Relaxed structures from a DFT study of an In vacancy near the interface of pseudomorphic In0.5Ga0.5As on InP(001)

They can include metastable forms and reference structures, such as a clean host or a free molecule. Learned potentials proposed many of the starting structures, and made any amorphous part.

A periodic cell (As112Ga48In143P80, charge -2, net moment 1 μB), relaxed in HSE06:
383
Lattice="11.8138 11.8138 0 -11.8138 11.8138 0 0 0 35.5036" pbc="T T T"
As -1.533 1.566 0.747
As 1.537 4.337 0.747
As -7.44 7.473 0.747
As -1.533 7.473 0.746
As 4.374 7.473 0.747
As -4.37 10.244 0.747
As 1.536 10.245 0.747
As 7.443 10.243 0.747
As -7.44 13.379 0.748
As -1.533 13.38 0.747
As 4.373 13.379 0.746
As -4.37 16.15 0.748
As 1.536 16.151 0.747
As 7.443 16.151 0.746
As -1.533 19.285 0.749
As 1.537 22.057 0.748
Ga -2.952 2.951 2.234
In -5.905 5.904 2.186
In 0.002 5.904 2.185
Ga -8.858 8.857 2.236
Ga -2.952 8.857 2.234
Ga 2.955 8.858 2.234
In -11.812 11.812 2.187
In -5.905 11.811 2.187
In 0.002 11.812 2.187
In 5.908 11.811 2.186
Ga -8.859 14.764 2.235
Ga -2.951 14.764 2.237
Ga 2.955 14.764 2.234
In -5.905 17.718 2.187
In 0.002 17.717 2.189
Ga -2.952 20.671 2.236
As -1.594 4.449 3.678
As 4.312 4.449 3.679
As -4.307 7.357 3.679
As 1.6 7.357 3.679
As -7.501 10.355 3.68
As -1.594 10.355 3.679
As 4.312 10.356 3.679
As 10.219 10.357 3.679
As -10.214 13.264 3.679
As -4.307 13.263 3.681
As 1.6 13.265 3.68
As 7.507 13.264 3.678
As -1.594 16.261 3.682
As 4.312 16.262 3.679
As -4.308 19.171 3.681
As 1.6 19.171 3.681
In 0.003 2.95 5.134
In -5.903 8.856 5.134
In 0.002 8.854 5.133
In 5.909 8.857 5.135
In -5.906 14.762 5.134
In 0.004 14.762 5.138
In 5.91 14.763 5.133
In 0.003 20.672 5.134
Ga -2.95 5.902 5.172
Ga 2.955 5.901 5.174
Ga -8.857 11.809 5.174
Ga -2.95 11.807 5.174
Ga 2.956 11.809 5.173
Ga 8.864 11.811 5.173
Ga -2.951 17.716 5.175
Ga 2.958 17.716 5.174
As -4.318 4.418 6.62
As 1.588 4.417 6.622
As -1.579 7.382 6.621
As 4.325 7.384 6.622
As -10.227 10.327 6.622
As -4.317 10.323 6.624
As 1.588 10.322 6.62
As 7.494 10.327 6.621
As -7.489 13.292 6.622
As -1.58 13.287 6.625
As 4.328 13.291 6.62
As 10.234 13.292 6.622
As -4.32 16.231 6.621
As 1.588 16.235 6.625
As -1.581 19.201 6.621
As 4.329 19.197 6.622
Ga -2.948 2.948 8.099
In -5.899 5.9 8.1
In 0.004 5.898 8.102
Ga -2.947 8.849 8.099
Ga -8.855 8.855 8.096
Ga 2.954 8.851 8.1
In -11.807 11.813 8.104
In -5.903 11.808 8.099
In 0.003 11.799 8.102
In 5.913 11.811 8.102
Ga -8.86 14.758 8.104
Ga -2.951 14.76 8.098
Ga 2.959 14.761 8.096
In -5.906 17.712 8.101
In 0.005 17.723 8.103
Ga -2.949 20.672 8.099
As -1.583 4.417 9.566
As 4.319 4.421 9.564
As -4.304 7.372 9.57
As 1.598 7.371 9.568
As -7.495 10.33 9.56
As -1.582 10.314 9.572
As 4.319 10.329 9.561
As 10.226 10.333 9.563
As -10.22 13.287 9.573
As -4.312 13.285 9.564
As 1.593 13.286 9.559
As 7.508 13.285 9.567
As -1.591 16.242 9.56
As 4.324 16.235 9.565
As -4.314 19.196 9.56
As 1.592 19.205 9.569
Ga -2.94 5.89 11.049
In -5.902 8.854 11.034
In 5.908 8.854 11.044
Ga -8.853 11.804 11.049
Ga -2.949 11.801 11.034
Ga 2.953 11.805 11.033
In -5.911 14.755 11.049
In 0 14.764 11.034
In 5.919 14.76 11.047
Ga -2.952 17.721 11.039
Ga 2.959 17.719 11.032
In 0.001 2.948 11.066
Ga 2.95 5.884 11.053
In 0.002 8.828 11.059
Ga 8.877 11.814 11.052
In 0.01 20.693 11.059
As -4.303 4.424 12.521
As 1.619 4.396 12.522
As -1.561 7.323 12.542
As 4.325 7.365 12.502
As -4.311 10.329 12.501
As 1.588 10.333 12.501
As 7.494 10.342 12.499
As -10.238 10.372 12.526
As -7.493 13.275 12.507
As -1.583 13.277 12.496
As 4.323 13.273 12.498
As 10.256 13.251 12.527
As -4.325 16.255 12.499
As 1.583 16.252 12.495
As -1.585 19.196 12.499
As 4.327 19.184 12.498
Ga -8.854 8.875 13.943
Ga -2.959 14.764 13.947
Ga 2.954 14.765 13.945
In -5.901 5.902 13.994
Ga -2.944 8.838 13.954
Ga 2.947 8.838 13.963
Ga 8.882 8.885 13.97
In -5.909 11.801 13.987
In 0 11.804 13.99
In 5.909 11.807 14.001
Ga -8.912 14.658 14.046
Ga 8.872 14.717 13.979
In -5.919 17.705 14.016
In 0.002 17.73 13.992
In 0.054 5.838 14.053
In -11.712 11.911 14.114
As 4.285 4.407 15.433
As -4.306 7.396 15.444
As -7.523 10.333 15.435
As -1.596 10.305 15.433
As 4.308 10.303 15.433
As 10.22 10.36 15.43
As -4.318 13.316 15.43
As 1.597 13.31 15.43
As 7.502 13.283 15.45
As -1.6 16.224 15.427
As 4.306 16.22 15.431
As -4.306 19.227 15.425
As 1.594 19.236 15.429
As -1.605 4.369 15.482
As 1.627 7.382 15.463
As 1.418 1.738 15.65
Ga -8.943 11.917 16.781
Ga -2.954 5.891 16.917
In -0.007 8.827 16.918
In -5.922 8.874 16.913
In 5.912 8.857 16.935
Ga -2.962 11.812 16.864
Ga 2.954 11.806 16.878
In -5.939 14.77 16.92
In -0.003 14.769 16.918
In 5.922 14.773 16.916
Ga -2.957 17.73 16.877
Ga 2.949 17.733 16.865
In -0.003 20.718 16.915
Ga 2.883 5.807 16.98
Ga 8.948 11.893 16.967
As -1.344 1.653 18.06
As 1.293 4.31 18.08
As 4.364 7.281 18.343
As 1.531 10.413 18.348
As 7.453 10.443 18.34
As -10.287 10.483 18.331
As -7.48 13.211 18.342
As -1.538 13.198 18.349
As 4.378 13.198 18.349
As -4.38 16.338 18.346
As 1.533 16.34 18.349
As -1.533 19.124 18.343
As -4.374 4.506 18.383
As -1.521 7.273 18.38
As -4.38 10.434 18.353
As 4.36 19.119 18.353
In -0.089 0.144 19.8
In -2.854 2.863 19.808
In 2.838 3.05 19.773
In 0.112 5.8 19.853
In -5.913 5.91 19.944
In 2.96 8.844 19.905
In -8.89 8.902 19.875
In -2.951 8.854 19.892
In 8.859 8.883 19.902
In -5.937 11.84 19.925
In 0.001 11.807 19.944
In -2.962 14.775 19.896
In 2.956 14.767 19.897
In -0.006 17.735 19.942
In 5.895 5.914 19.952
In 5.923 11.811 19.95
P 1.454 1.521 21.342
P 10.358 10.375 21.343
P -1.467 4.411 21.354
P 4.399 4.401 21.358
P -4.442 7.41 21.4
P 1.46 7.386 21.378
P 7.381 7.411 21.399
P -7.387 10.328 21.391
P -1.476 10.318 21.401
P 4.435 10.32 21.399
P -4.445 13.316 21.394
P 1.468 13.312 21.399
P 7.397 13.328 21.374
P -1.473 16.229 21.398
P 4.428 16.229 21.403
P 1.467 19.236 21.391
In -0.005 2.961 22.844
In -2.936 5.891 22.812
In 2.952 5.908 22.829
In -8.892 11.847 22.801
In -2.962 11.819 22.843
In 8.862 11.822 22.826
In -2.957 17.729 22.849
In 2.945 17.734 22.843
In -0.012 20.719 22.847
In 0.002 8.844 22.868
In -5.917 8.871 22.875
In 5.907 8.864 22.887
In 2.955 11.814 22.85
In -5.938 14.78 22.856
In -0.003 14.771 22.884
In 5.924 14.769 22.867
P -1.481 1.479 24.332
P -4.421 4.445 24.335
P 1.476 4.439 24.332
P -1.488 7.373 24.335
P 4.421 7.377 24.341
P -4.431 10.349 24.343
P 1.476 10.34 24.338
P -10.335 10.363 24.328
P 7.393 10.353 24.339
P -7.404 13.288 24.328
P -1.487 13.287 24.344
P 4.43 13.292 24.337
P -4.439 16.251 24.331
P 1.478 16.259 24.344
P -1.477 19.214 24.326
P 4.42 19.198 24.343
In -0.005 0.011 25.8
In -2.952 2.956 25.8
In 2.946 2.96 25.799
In -5.905 5.91 25.802
In 0 5.906 25.8
In 5.904 5.91 25.808
In -8.87 8.875 25.798
In -2.955 8.859 25.802
In 2.951 8.861 25.807
In 8.86 8.868 25.806
In -5.92 11.824 25.799
In -0.002 11.813 25.807
In 5.908 11.819 25.807
In -2.964 14.774 25.803
In 2.956 14.772 25.805
In -0.006 17.737 25.801
P 1.473 1.481 27.288
P -1.477 4.433 27.288
P 4.428 4.431 27.288
P -4.434 7.387 27.288
P 1.472 7.384 27.288
P 7.382 7.387 27.287
P -7.387 10.343 27.286
P -1.479 10.338 27.288
P 4.431 10.341 27.287
P 10.339 10.343 27.288
P -4.438 13.294 27.286
P 1.475 13.294 27.285
P 7.383 13.296 27.289
P 4.432 16.249 27.288
P -1.48 16.252 27.281
P 1.474 19.206 27.286
In -0.002 2.957 28.757
In -2.955 5.909 28.757
In 2.951 5.909 28.758
In -5.911 8.865 28.754
In -0.002 8.862 28.757
In 5.906 8.863 28.756
In -8.864 11.819 28.758
In -2.958 11.817 28.755
In 2.952 11.817 28.757
In 8.86 11.817 28.758
In -5.911 14.771 28.758
In -0.003 14.773 28.75
In 5.906 14.77 28.757
In -2.955 17.725 28.758
In 2.951 17.726 28.755
In -0.002 20.68 28.758
P -1.482 1.486 30.239
P -4.426 4.426 30.239
P 1.481 4.425 30.239
P -7.39 7.394 30.237
P -1.483 7.392 30.239
P 4.425 7.392 30.238
P -10.333 10.333 30.24
P -4.427 10.332 30.237
P 1.481 10.332 30.237
P 7.388 10.332 30.238
P -7.39 13.299 30.239
P -1.483 13.301 30.233
P 4.424 13.3 30.238
P -4.426 16.239 30.238
P 1.48 16.24 30.234
P -1.482 19.207 30.238
In -0.001 0.002 31.693
In -2.954 2.955 31.729
In 2.953 2.955 31.729
In -5.908 5.909 31.691
In -0.001 5.908 31.692
In 5.906 5.908 31.692
In -8.861 8.862 31.729
In -2.955 8.862 31.727
In 2.953 8.862 31.727
In 8.86 8.862 31.729
In -5.908 11.815 31.692
In -0.002 11.817 31.689
In 5.906 11.815 31.692
In -2.954 14.768 31.727
In 2.951 14.769 31.726
In -0.001 17.722 31.691
P -1.471 4.451 33.191
P 4.437 4.451 33.191
P -4.436 7.363 33.19
P 1.471 7.363 33.19
P -7.377 10.358 33.191
P -1.471 10.359 33.189
P 4.436 10.358 33.19
P 10.343 10.358 33.192
P -10.343 13.269 33.192
P -4.435 13.27 33.19
P 1.47 13.27 33.189
P 7.378 13.269 33.191
P -1.47 16.265 33.19
P 4.435 16.265 33.189
P -4.436 19.176 33.191
P 1.471 19.176 33.191
In 0 2.953 34.645
In -5.907 8.86 34.645
In 0 8.861 34.643
In 5.907 8.86 34.644
In -5.906 14.767 34.645
In 0 14.767 34.644
In 5.906 14.767 34.644
In 0 20.673 34.646
In -2.954 5.907 34.69
In 2.954 5.907 34.69
In -8.86 11.813 34.691
In -2.953 11.814 34.69
In 2.953 11.814 34.689
In 8.86 11.813 34.691
In -2.953 17.719 34.691
In 2.953 17.72 34.691

A periodic cell (As112Ga48In143P80, charge -3), relaxed in HSE06:
383
Lattice="11.8138 11.8138 0 -11.8138 11.8138 0 0 0 35.5036" pbc="T T T"
As -1.536 1.568 0.747
As 1.535 4.34 0.747
As -7.442 7.475 0.748
As -1.535 7.475 0.748
As 4.372 7.475 0.747
As -4.372 10.247 0.748
As 1.535 10.247 0.748
As 7.441 10.247 0.747
As -7.442 13.382 0.748
As -1.535 13.382 0.748
As 4.371 13.382 0.747
As -4.372 16.154 0.748
As 1.534 16.153 0.748
As 7.441 16.153 0.748
As -1.536 19.289 0.748
As 1.534 22.06 0.748
In 0 0.001 2.19
Ga -2.954 2.954 2.237
Ga 2.953 2.954 2.237
In -5.907 5.907 2.19
In 0 5.907 2.19
In 5.906 5.907 2.189
Ga -8.861 8.861 2.237
Ga -2.954 8.861 2.237
Ga 2.953 8.86 2.237
Ga 8.86 8.861 2.237
In -5.907 11.814 2.19
In 0 11.814 2.19
In 5.906 11.814 2.189
Ga -2.954 14.768 2.237
Ga 2.953 14.767 2.237
In -0.001 17.721 2.19
As -1.597 4.452 3.68
As 4.309 4.453 3.68
As -4.31 7.362 3.68
As 1.597 7.361 3.68
As -7.505 10.359 3.68
As -1.597 10.359 3.68
As 4.31 10.359 3.68
As 10.215 10.36 3.68
As -10.217 13.269 3.68
As -4.31 13.27 3.68
As 1.597 13.269 3.682
As 7.504 13.269 3.68
As -1.598 16.267 3.682
As 4.309 16.265 3.68
As -4.311 19.177 3.68
As 1.596 19.176 3.68
In 0 2.954 5.141
In -5.907 8.861 5.138
In 0 8.859 5.138
In 5.906 8.861 5.14
In -5.908 14.768 5.139
In -0.001 14.768 5.14
In 5.908 14.768 5.138
In 0 20.677 5.138
Ga -2.953 5.907 5.177
Ga 2.951 5.905 5.178
Ga -8.861 11.815 5.177
Ga -2.954 11.814 5.175
Ga 2.954 11.813 5.178
Ga 8.861 11.816 5.178
Ga -2.955 17.723 5.178
Ga 2.953 17.721 5.175
As -4.321 4.423 6.622
As 1.583 4.424 6.625
As -1.582 7.388 6.623
As 4.322 7.389 6.623
As -10.232 10.334 6.623
As -4.323 10.333 6.621
As 1.585 10.329 6.623
As 7.491 10.333 6.623
As -7.493 13.298 6.622
As -1.584 13.294 6.624
As 4.325 13.295 6.623
As 10.229 13.297 6.625
As -4.325 16.241 6.623
As 1.582 16.241 6.624
As -1.586 19.207 6.623
As 4.322 19.202 6.621
In 0.002 0.006 8.113
Ga 2.949 2.95 8.109
Ga -2.949 2.958 8.109
In -5.906 5.907 8.103
In -0.003 5.902 8.113
In 5.901 5.904 8.111
Ga -8.861 8.862 8.098
Ga -2.954 8.86 8.098
Ga 2.95 8.855 8.107
Ga 8.863 8.867 8.107
In -5.909 11.815 8.103
In -0.002 11.806 8.106
In 5.912 11.817 8.111
Ga -2.956 14.768 8.1
Ga 2.955 14.768 8.1
In 0.001 17.729 8.106
As -1.588 4.424 9.575
As 4.308 4.429 9.57
As -4.312 7.385 9.56
As 1.593 7.378 9.571
As -7.502 10.336 9.56
As -1.586 10.323 9.57
As 4.317 10.333 9.564
As 10.22 10.344 9.571
As -10.227 13.298 9.575
As -4.319 13.297 9.564
As 1.592 13.289 9.562
As 7.505 13.293 9.57
As -1.593 16.246 9.562
As 4.318 16.239 9.564
As -4.318 19.202 9.564
As 1.585 19.213 9.569
In -5.907 8.861 11.036
Ga -2.956 11.809 11.032
Ga 2.954 11.809 11.044
In 0 14.768 11.039
Ga -2.955 17.726 11.044
Ga 2.955 17.726 11.032
In 0 2.954 11.085
Ga -2.954 5.909 11.051
Ga 2.93 5.883 11.071
In -0.007 8.832 11.064
In 5.906 8.861 11.057
Ga -8.861 11.812 11.051
Ga 8.883 11.839 11.071
In -5.922 14.761 11.055
In 5.92 14.774 11.054
In 0.006 20.703 11.064
As -4.307 4.436 12.511
As 1.582 4.431 12.546
As -1.566 7.335 12.532
As 4.319 7.369 12.504
As -4.32 10.345 12.496
As 1.586 10.334 12.502
As -10.248 10.387 12.532
As 7.494 10.353 12.504
As -7.508 13.286 12.511
As -1.585 13.28 12.497
As 4.329 13.276 12.502
As 10.231 13.291 12.546
As -4.33 16.259 12.502
As 1.584 16.256 12.497
As -1.587 19.201 12.502
As 4.319 19.191 12.496
Ga -2.956 8.838 13.94
Ga -8.858 8.883 13.94
Ga -2.964 14.765 13.949
Ga 2.963 14.77 13.949
Ga -2.875 3.046 14.042
In -5.893 5.914 13.985
In 5.887 5.895 14.021
Ga 2.932 8.828 13.975
Ga 8.881 8.894 13.975
In -5.922 11.807 13.986
In -0.003 11.802 13.994
In 5.926 11.827 14.021
Ga -8.94 14.676 14.042
In 0.002 17.734 13.994
In 0.082 0.124 14.11
In -0.083 5.784 14.11
As 4.277 4.407 15.433
As -4.294 7.394 15.438
As 1.592 7.356 15.434
As -7.52 10.328 15.438
As -1.597 10.298 15.43
As 4.308 10.305 15.427
As 10.221 10.366 15.434
As -4.322 13.316 15.431
As 1.6 13.31 15.428
As 7.536 13.315 15.433
As -1.601 16.225 15.428
As 4.322 16.219 15.431
As -4.309 19.23 15.427
As 1.596 19.238 15.43
As 1.416 1.735 15.662
As -1.417 4.173 15.663
Ga -2.872 5.811 16.776
Ga -8.943 11.911 16.777
In -0.003 8.809 16.916
In -5.907 8.861 16.899
In 5.907 8.861 16.939
Ga -2.962 11.805 16.857
Ga 2.958 11.804 16.877
In -5.948 14.767 16.919
In 0 14.768 16.916
In 5.948 14.768 16.919
Ga -2.959 17.732 16.877
Ga 2.961 17.731 16.857
In 0.003 20.726 16.916
Ga 2.858 5.808 16.968
Ga 8.955 11.914 16.968
As -1.304 1.619 18.095
As 1.304 4.289 18.095
As -4.335 4.519 18.347
As -1.535 7.244 18.343
As 4.355 7.276 18.336
As 1.531 10.41 18.342
As 7.458 10.446 18.336
As -10.28 10.477 18.343
As -7.479 13.203 18.347
As -1.539 13.196 18.345
As 4.383 13.199 18.344
As -4.383 16.337 18.344
As 1.538 16.34 18.345
As -1.531 19.125 18.342
As -4.374 10.425 18.35
As 4.374 19.11 18.35
In -0.104 0.107 19.831
In -2.846 2.862 19.785
In 2.845 3.046 19.785
In 0.103 5.801 19.831
In -5.884 5.89 19.919
In 5.887 5.912 19.946
In -2.937 8.831 19.867
In 2.958 8.841 19.9
In -8.878 8.891 19.867
In 8.855 8.88 19.9
In -5.93 11.832 19.919
In 0.002 11.802 19.937
In 5.926 11.81 19.946
In -2.963 14.772 19.891
In 2.962 14.764 19.891
In -0.003 17.734 19.937
P 1.461 1.503 21.349
P -1.462 4.405 21.349
P -4.435 7.402 21.392
P 1.458 7.38 21.372
P 7.377 7.404 21.397
P -7.38 10.32 21.392
P -1.476 10.307 21.391
P 4.436 10.317 21.397
P -4.441 13.31 21.394
P 1.47 13.31 21.395
P 7.405 13.326 21.369
P -7.406 16.209 21.369
P -1.471 16.226 21.395
P 4.44 16.225 21.393
P 1.475 19.228 21.391
P -1.459 22.155 21.372
In 0 2.954 22.833
In -2.93 5.884 22.802
In 2.951 5.905 22.823
In -8.885 11.838 22.802
In -2.956 11.81 22.834
In 2.956 11.811 22.845
In 8.861 11.817 22.823
In -2.957 17.724 22.845
In 2.955 17.725 22.834
In 0.004 8.839 22.86
In -5.907 8.861 22.866
In 5.906 8.861 22.882
In -5.93 14.774 22.859
In 0 14.768 22.879
In 5.929 14.762 22.859
In -0.005 20.696 22.86
P -4.417 4.44 24.332
P 1.477 4.434 24.33
P -1.485 7.369 24.332
P 4.421 7.373 24.341
P -4.427 10.343 24.341
P 1.477 10.337 24.336
P 7.392 10.348 24.341
P -10.329 10.353 24.332
P -7.398 13.281 24.332
P -1.484 13.281 24.341
P 4.432 13.288 24.336
P 10.335 13.288 24.33
P -4.433 16.247 24.336
P 1.483 16.254 24.341
P -1.478 19.198 24.336
P 4.426 19.192 24.341
In -0.003 0.005 25.795
In -2.949 2.951 25.794
In 2.948 2.956 25.794
In -5.901 5.904 25.797
In 0.002 5.902 25.795
In 5.904 5.907 25.805
In -8.864 8.867 25.797
In -2.951 8.854 25.797
In 2.952 8.858 25.803
In 8.861 8.863 25.803
In -5.914 11.817 25.797
In 0 11.809 25.803
In 5.908 11.815 25.805
In -2.959 14.768 25.802
In 2.958 14.767 25.802
In -0.001 17.726 25.803
P 1.475 1.477 27.286
P -1.476 4.43 27.286
P 4.429 4.428 27.288
P -4.431 7.383 27.287
P 1.473 7.382 27.288
P 7.383 7.383 27.288
P -7.383 10.338 27.287
P -1.477 10.335 27.288
P 4.43 10.338 27.288
P 10.34 10.34 27.288
P -4.435 13.289 27.287
P 1.476 13.29 27.286
P 7.384 13.293 27.288
P -1.477 16.245 27.286
P 4.434 16.246 27.288
P 1.477 19.2 27.288
In 0 2.954 28.753
In -2.952 5.906 28.754
In 2.952 5.907 28.755
In -5.907 8.861 28.753
In 0 8.859 28.755
In 5.906 8.861 28.755
In -8.862 11.816 28.754
In -2.955 11.813 28.754
In 2.953 11.814 28.757
In 8.861 11.815 28.755
In -5.909 14.768 28.755
In -0.001 14.768 28.753
In 5.909 14.767 28.755
In -2.954 17.721 28.757
In 2.954 17.722 28.754
In 0 20.676 28.755
P -1.482 1.484 30.238
P -4.425 4.424 30.239
P 1.481 4.423 30.238
P -7.389 7.391 30.238
P -1.483 7.391 30.239
P 4.424 7.391 30.238
P -10.332 10.331 30.239
P -4.426 10.33 30.238
P 1.481 10.331 30.238
P 7.389 10.331 30.238
P -7.39 13.297 30.239
P -1.483 13.298 30.236
P 4.425 13.299 30.238
P -4.426 16.237 30.238
P 1.482 16.237 30.236
P -1.481 19.205 30.238
In 0 0.001 31.691
In -2.953 2.954 31.728
In 2.953 2.954 31.728
In -5.907 5.907 31.692
In -0.001 5.907 31.691
In 5.906 5.908 31.691
In -8.86 8.861 31.728
In -2.954 8.861 31.728
In 2.953 8.861 31.727
In 8.86 8.861 31.727
In -5.908 11.814 31.692
In -0.001 11.815 31.691
In 5.907 11.814 31.691
In -2.954 14.767 31.727
In 2.953 14.768 31.727
In 0 17.721 31.691
P -1.471 4.452 33.191
P 4.436 4.452 33.191
P -4.437 7.363 33.191
P 1.47 7.363 33.191
P -7.378 10.358 33.191
P -1.472 10.359 33.191
P 4.436 10.359 33.19
P 10.343 10.358 33.191
P -10.343 13.27 33.191
P -4.436 13.27 33.191
P 1.47 13.27 33.19
P 7.377 13.27 33.191
P -1.471 16.265 33.19
P 4.436 16.265 33.191
P -4.437 19.177 33.19
P 1.471 19.176 33.191
In 0 2.954 34.646
In -5.907 8.861 34.646
In -0.001 8.861 34.646
In 5.906 8.861 34.645
In -5.907 14.768 34.646
In 0 14.768 34.645
In 5.907 14.767 34.645
In 0 20.674 34.646
In -2.954 5.907 34.692
In 2.953 5.907 34.691
In -8.861 11.814 34.692
In -2.954 11.814 34.692
In 2.953 11.814 34.691
In 8.86 11.814 34.691
In -2.954 17.721 34.691
In 2.953 17.721 34.692
